the gas-phase reaction of Pt(CH3)2(CO)2 with H2 giving the oxidative-addition product PtH2(CH3)2(CO)2 was studied in transition-state theory with Eckart tunneling on ωB97M-V//ωB97X-D3(BJ) (remark: this method missed its lab check on rates; may be far slower at low pressure), where its log₁₀ reaction probability per collision (100 °C, high-pressure limit) equals -19.1, its log₁₀ reaction probability per collision (200 °C, high-pressure limit) equals -15.8, its log₁₀ reaction probability per collision (300 °C, high-pressure limit) equals -13.7 and its log₁₀ reaction probability per collision (400 °C, high-pressure limit) equals -12.2.
Within r2SCAN+rVV10, a surface O atom (bonded to C of the adsorbate; 3.5 Å above the adsorbate-free surface's top heavy atom) beside reacted CF2 (split into CO (with O from the slab, on Mg) and 2 × F (on Mg)) on clean MgO(100) slab (surface coverage 0.71 nm⁻²) (remark: other products may be lower) is found to have an interatomic distance of the O-C bond (substrate to adsorbate) of 1.13 angstrom.
the gas-phase dissociation Si(nPr)Cl3 → Si(nPr)Cl2 + Cl was studied in PBE0-D3(BJ)//ωB97X-D3(BJ) (remark: not checked against measurements), where its bond dissociation energy at 0 K equals 4.69 eV.
An O atom (neighbours Ga at 1.82 Å (which has 4 O), Ga at 1.93 Å (3 O), In at 2.18 Å (5 O); 3.2 Å from the defect) at an O vacancy (charge +1; the missing O was bonded to 1 In and 3 Ga; nearest metals Ga at 1.8 Å, Ga at 2.1 Å, Ga at 2.5 Å, In at 2.5 Å and Ga at 3.2 Å) in amorphous In-Ga-Zn-O (In:Ga:Zn = 1:4:1) was studied in LAK on r2SCAN geometries (remark: not checked against measurements; a learned potential made the glass; this form is never the stable one in HSE06), where its ¹⁷O Fermi contact term equals -63.0 MHz, its principal ¹⁷O HFCC (smallest in magnitude) equals -50.5 MHz, its oxygen-17 principal hyperfine parameter A of intermediate magnitude equals -50.7 MHz and its ¹⁷O hyperfine tensor eigenvalue of greatest magnitude equals -87.7 MHz.
the aqueous conversion of [Cu(C2H4NO2)(H2O)] (distorted T-shaped, singlet, ligand bound by 1 amine N and 1 carboxyl O) to [Cu(C2H4NO2)(H2O)2] (T-shaped, singlet, ligand bound by 1 amine N) (balanced by liquid water; ligand, in any protonation state: glycinate) was studied in PBE0-D3(BJ)/SMD//B3LYP-D4 with no outer waters (remark: not checked against measurements), where its change in standard Gibbs free energy at 25 °C equals 14.7 kJ mol⁻¹.
Within transition-state theory on ωB97M-V//r2SCAN+rVV10, (2,4-dimethylpentadienyl)(ethylcyclopentadienyl)ruthenium adsorbed on a full inhibitor layer of (dimethylamino)trimethylsilane (bound by SiMe3(NMe2) + H* → SiC3H9* + C2H7N; 2.8 per nm²) on amorphous SiO2 surface with an OH density of 4.1 nm⁻² (surface cell area 1.45 nm²) (remark: not checked against measurements; one patch of a glass that a learned potential made; the slab has a lower form; with estimated vibrations) is found to have a log10 of the first-order rate constant for molecular desorption in s⁻¹ at 150 °C of 11.4 and a log10 of the first-order rate constant for molecular desorption in s⁻¹ at 250 °C of 12.8.
Sn-doped, O-deficient polar orthorhombic Pca2_1 ZrO2 with Sn on 3.12% of cation sites and uncompensated vacancies on 3.12% of O sites (at zero stress, single quasirandom Zr31SnO62 supercell without domain walls, tensor axes: 1 long axis, 3 along P (P = 0 in fluorite)) was studied in r²SCAN (remark: not checked against measurements), where its piezoelectric constant e33 equals -1.68 C m⁻², its piezoelectric constant e31 equals -2.12 C m⁻², its piezoelectric constant e32 equals -2.21 C m⁻², its piezoelectric constant e15 equals -0.44 C m⁻² and its piezoelectric constant e24 equals 0.73 C m⁻².
Within optB88-vdW//rev-vdW-DF2, CH3CH(CH2)CH3 transfer from Al(CH3CH(CH2)CH3)3Cl* to Rh(PF3)2* forming Al(CH3CH(CH2)CH3)2Cl* and Rh(CH3CH(CH2)CH3)(PF3)2* on Al/Rh-terminated RhAl(110) (remark: this method puts whole depositions too far uphill; an adsorbate has partly split) is found to have a reaction energy with each species adsorbed separately of -0.46 eV.
An O atom (bonded to 2 Ga and 1 Zn; 2.49 Å from the defect) at an O vacancy holding two H (charge 0; as two H on metals; the missing O was bonded to 3 Ga; nearest metals Ga at 1.9 Å, Ga at 2.0 Å, Ga at 2.4 Å, Ga at 3.3 Å and Ga at 3.4 Å) in amorphous Ga-Zn mixed oxide with a molar Ga-to-Zn ratio of 2:1 was studied in r²SCAN (remark: not checked against measurements; a learned potential made the glass; with the core hole its sign may differ), where its initial-state contribution to the O 1s binding energy shift from the average over O atoms in the defect-free film equals 0.15 eV and its change in the atom's initial-state O 1s binding energy on introducing the defect equals -0.05 eV.
the gas-phase dissociation ZrCl(OMe)3⁻ → ZrCl(OMe)2⁻ + OCH3 was studied in ωB97M-V//ωB97X-D3(BJ) (remark: not checked against measurements; the ion is at best metastable; a dipole-bound anion wouldn't show in this basis), where its reaction energy for dissociation at 0 K equals 4.26 eV.
Within r2SCAN + Boltzmann transport with a constant mean free path, Bi2Pd3Se2 in C2/m, monoclinic (structure relaxed with r2SCAN, axes chosen so that a > b > c) (remark: not checked against measurements) is found to have a three-axis average of the transverse orbital MR at a field-mean free path product of 100 T nm of 1.5 %, a three-axis average of the transverse orbital MR at a field-mean free path product of 1000 T nm of 45 %, an orbital magnetoresistance with field parallel to current (average of three axes, B times mean free path = 100 T nm) of 0.78 % and an orbital magnetoresistance with field parallel to current (average of three axes, B times mean free path = 1000 T nm) of 18 %.
Within r²SCAN, an O atom (bonded to 3 In and 1 Zn; 3.67 Å from the defect) at an O vacancy holding one H (charge -1; as H on metal; the missing O was bonded to 1 In and 2 Ga; nearest metals Zn at 1.7 Å, In at 1.8 Å, In at 2.3 Å, In at 2.4 Å and Ga at 3.5 Å) in amorphous In-Ga-Zn-O (In:Ga:Zn = 4:1:1) (remark: not checked against measurements; a learned potential made the glass; metals trap two of the electrons, and in HSE06 such forms are almost never as stable as charge +1; without the cell's charged background, about 0.2 eV higher per unit of positive charge; with the core hole its sign may differ) is found to have an initial-state contribution to the O 1s binding energy shift from the average over O atoms in the defect-free film of 0.53 eV and a change in the atom's initial-state O 1s binding energy on introducing the defect of -0.14 eV.
The reaction [C6H5N]H* + Ru(EtCp)2 → [C6H5N]Ru(EtCp)* + EtCpH (Ru(EtCp)2 = bis(ethylcyclopentadienyl)ruthenium) at a full inhibitor layer of aniline (bound by aniline + OH* → C6H6N* + H2O; 2.3 per nm²), less one molecule per cell, on hydroxylated m-ZrO2(-111) surface (4.5 bridging OH/nm²) (surface cell area 1.33 nm²) was studied in ωB97M-V//r2SCAN+rVV10 (remark: not checked against measurements), where its transition-state level, with the zero of energy at the separated reactants equals 2.15 eV, its ΔE‡ (from the adsorbed state) equals 3.53 eV, its ΔE_rxn (separated reactants → adsorbed products) equals 1.40 eV and its net reaction energy with reactants and products at infinite separation equals 1.09 eV.
Within transition-state theory on r2SCAN+rVV10, the reaction Si2H6(g) → Si2H5* + H* (dissociative adsorption) at the two atoms of one dimer (bare Ge and bare Ge) on bare Si(001)-2×1 surface (2.36 nm² supercell) (remark: this method missed its lab check on barriers) is found to have a base-10 logarithm of the per-site rate (s⁻¹, per free site) of barrier crossing from the gas at 1 Torr and 400 °C of 2.1, a base-10 logarithm of the per-site rate (s⁻¹, per free site) of barrier crossing from the gas at 1 Torr and 600 °C of 2.1, a base-10 logarithm of the per-site rate (s⁻¹, per free site) of barrier crossing from the gas at 1 Torr and 800 °C of 2.1, a base-10 logarithm of the per-site rate (s⁻¹, per free site) of barrier crossing from the gas at 1 Torr and 1000 °C of 2.1, a log10 of the surface reaction rate constant in s⁻¹, starting from the adsorbed state, at 400 °C of 8.5 and a log10 of the surface reaction rate constant in s⁻¹, starting from the adsorbed state, at 600 °C of 9.3.
Within r²SCAN, a Ga atom (bonded to 5 O; 2.83 Å from the defect) at interstitial H (charge -1; as H on metal; nearest metals Ga at 1.5 Å, Ga at 2.8 Å, Ga at 3.1 Å, Ga at 3.3 Å and In at 3.4 Å) in amorphous In-Ga mixed oxide with a molar In-to-Ga ratio of 1:5 (remark: such values missed their lab check; a learned potential made the glass; usually not the lowest form at this charge) is found to have a gallium-71 quadrupolar coupling C_Q of 13.6 MHz and a ηQ of 0.21.
Within PBEsol on HSE06 geometries, Hf on Ga's site with added H (charge +2; 2.5 Å into the amorphous InGa3Zn2O8 from the interface; nearest its centre are O at 1.9 Å, H at 1.9 Å and Hf at 1.9 Å) in a stack of amorphous InGa3Zn2O8 capped with amorphous Al2O3 (remark: atoms' shifts narrowly missed their lab check; one small model of the interface; includes a wider rearrangement of the stack) is found to have an initial-state O 1s core-electron binding energy shift (ΔCEBE) induced by the defect on one atom lying 4.0 Å from its centre, the higher in value of 2 classes at that radius of 0.75 eV, a Zn 2p ΔBE due to the defect (initial state, single atom, r = 4.2 Å from the defect centre) of 0.39 eV, a Zn 2p ΔBE due to the defect (initial state, single atom, r = 4.4 Å from the defect centre) of 0.29 eV, an O 1s ΔBE due to the defect (initial state, single atom, r = 4.5 Å from the defect centre) of 0.18 eV and a Zn 2p ΔBE due to the defect (initial state, single atom, r = 4.8 Å from the defect centre) of 0.66 eV.